1. MoReS2Te2 (space group Imm2), As substituting for Te (next to 2 Mo and 1 Re), 12.5% As: r2SCAN a 7.066 Å, b 7.358 Å, cell length c 10.15 Å, mean distance between the dopant and its 3 nearest neighbours 2.664 Å, volumetric strain based on volume per atom -0.934 %
2. (001)-oriented orthorhombic HfMoSi surface (space group Pnma, orthorhombic), 8.1 Å thick film: PBEsol vacuum work function 4.37 eV
3. orthorhombic GaAlNP (space group Pmm2, orthorhombic), neutral point defect V_P, in-plane biaxial strain of -0.5%, (001)-oriented ({001} in the tetragonal setting), supercell size 32 atoms, elemental reference states: PET-MAD-S 1.6 (machine-learned potential) ΔEf 1.76 eV
4. orthorhombic ordered Hf0.75Zr0.25C (space group Pmmm, orthorhombic), neutral point defect V_Hf (site 1 of 2), simulation box of 32 atoms: PBE N(E) within ~0.4 eV of EF 0.259 states/eV per atom
5. GaAlO3 (space group R3c), (11-20) surface, 9.7 Å film: PBE+D3(BJ) IP 6.99 eV
6. hexagonal PdNi (space group P-6m2, hexagonal): PET-OMat-S (machine-learned potential) (remark: without LO-TO splitting) highest optical phonon frequency at Γ 245 1/cm
7. InGaSe2 (space group P4/mmm), (110) surface, 5.8 Å film: PET-MAD-S 1.6 (machine-learned potential) surface energy γ 0.21 J/m²
8. (111)-oriented γ′-TaCo3 surface, 4.1 Å thick film: PBEsol N(E) within ~0.2 eV of EF 1.875 states/eV per atom
9. CaAgGaSb2 (space group P3m1), In substituting for Ca, 1 in 6: PBEsol N(E) within ~0.4 eV of EF 0.299 states/eV per atom
10. orthorhombic ordered Hf0.75Ti0.25O2 (space group Fmm2, orthorhombic), point defect La_Hf (8-fold site), substituted fraction x = 1/6: MACE-MPA-0 (machine-learned potential) ΔE_sub 2.31 eV
11. Rb2Pb2Sn2O7 (space group P-3): PBEsol (remark: doubtful) hole eff. mass (directional harmonic avg.) 3.256 m₀
12. monoclinic ordered Ba0.5Sr0.5PbS2O8 (space group Pm, monoclinic): PBE ΔHf -1.85 eV per atom
13. (001)-oriented monoclinic ZnWO4 surface (space group P2/c, monoclinic), 4.9 Å thick film: LDA IP 7.96 eV
14. trigonal CdAs2O6 (space group P-31m, trigonal), neutral point defect O_i, 27-atom supercell, referenced to the pure elements: LDA (remark: doubtful: it includes the strain energy of another functional's geometry) ΔEf 1.52 eV
15. tetragonal InGa3Al2N6 (space group P-4m2, tetragonal), point defect Pb_In, substituted fraction x = 1/4: PET-OMat-S (machine-learned potential) ΔE_sub 2.10 eV
16. cubic Ti2C, neutral point defect V_C, 24-site supercell, μ_C at the C-rich limit: vdW-DF-C09 (remark: doubtful: it includes the strain energy of another functional's geometry) ΔEf 3.26 eV
17. (110)-oriented CsCl-type FeRh surface, 4.2 Å thick film: LDA N(E) within ~0.2 eV of EF 1.110 states/eV per atom, near-EF spin polarization -36.30 %, largest on-site spin moment 3.102 μB
18. monoclinic SnPtSe4 (space group P21/m, monoclinic), 2D sheet, layer count 2: HSE06@PBE theoretical band gap 1.40 eV
19. (100)-oriented rutile TiO2 surface, 6.9 Å thick film: r2SCAN (remark: doubtful: it includes the strain energy of another functional's geometry) surface energy γ 1.07 J/m²; vs lab value: TiO2 (rutile, P42/mnm): mean surface energy 2.2 J/m² (calorimetry)
20. alpha-quartz GeO2 (space group P3221), (0001) surface, 11.4 Å film: r2SCAN (remark: doubtful: it includes the strain energy of another functional's geometry) surface energy γ 0.70 J/m²
21. (110)-oriented tetragonal TiNbRu2 surface (space group P4/mmm, tetragonal), 8.7 Å thick film: PBE ⟨dNN⟩ 2.631 Å, vertical distance between the film's topmost and bottommost nuclei 6.823 Å, shortest interatomic distance d_min 2.557 Å
22. tetragonal PtCuAl4 (space group I422, tetragonal), neutral point defect Cu_Al, 24-atom supercell, referenced to the pure elements: BLYP (remark: doubtful: it includes the strain energy of another functional's geometry) ΔEf 0.52 eV
23. monoclinic MgZn2Al2Si3N8 (space group Pm, monoclinic): SevenNet-l3i5 (machine-learned potential) shear modulus (VRH average) 97.84 GPa, Young's modulus (Voigt–Reuss–Hill average) 248.5 GPa, maximum zone-centre phonon frequency ω_max of the modelled cell 960.1 1/cm, mixing energy relative to Zn3Al2Si3N8 and Mg3Al2Si3N8 in the Pm structure 1.870 meV/atom
24. (110)-oriented zinc-blende GaP surface (space group F-43m, cubic), 5.8 Å thick film: HSE06@PBE electron affinity 4.75 eV; vs lab value: electron affinity 3.45 eV (single crystal, (110) face, cleaved surface, approximate preliminary value, photoemission)